Computed values

| Compound | System | Method | Remark | Infrared intensity (per cell, field normal to the surface) [km/mol] |
|---|---|---|---|---|
| bare silicon (001) surface with a 2×1 reconstruction | band of the rock of AsH2 bonded to Si (one mode per cell) at the reacting site after the step AsH3(g) → AsH2* + H* (at the two atoms of one dimer (bare Si and bare Si)), in-plane cell area of 2.4 nm² | r2SCAN+rVV10 | not checked against measurements; this method's intensities are noisy on Si and Ge, and weak ones by twofold or more; the product may have lower forms | 1.9 |
| α-cristobalite SiO2(101) with 4.9 single silanols per nm² | band of the Si-O stretch of OH bonded to Si (mixed with the bend of OH bonded to Si; motion of the slab's own bonds; 3 modes per cell) at the reacting site before the step Hf-O-H* + ZrCl4 → Hf-O-ZrCl3* + HCl (earlier: HfCl4 binds at O-H and loses Cl as HCl, then H2O replaces the grafted group's Cl with OH, releasing HCl (three times)), 1.6 nm² cell | rev-vdW-DF2 | not checked against measurements | 220 |
| a-Si3N4 with NH2 and NH surface densities of 4.3 and 4.3 nm⁻² | band of the rock of NH2 bonded to Si (the higher in wavenumber of 2 such; one mode per cell), in-plane cell area of 1.2 nm² | rev-vdW-DF2 | not checked against measurements; one small patch, and a learned potential made the glass | 4.9 |